DFT results

cotunnite-type ZrO2 in Pnma by SevenNet-0 (machine-learned potential) => enthalpy of formation -3.27 eV/atom [experimental value: ZrO2 (baddeleyite, P21/c): formation enthalpy = -258.2 kcal/mol, or -3.732 eV/atom]